Computed values

According to PBEsol on HSE06 geometries, the point defect Ni(Y) in cubic Y2O3 in No. 206 (charge 0, spin 1/2, on the Y site with 6 O at a mean 2.28 Å, about Ci symmetry, nucleus: Ni with 4 O at 2.00 Å, part of the defect and with the most spin) (remark: not checked against measurements) has a C_Q(⁶¹Ni) of -25.4 MHz.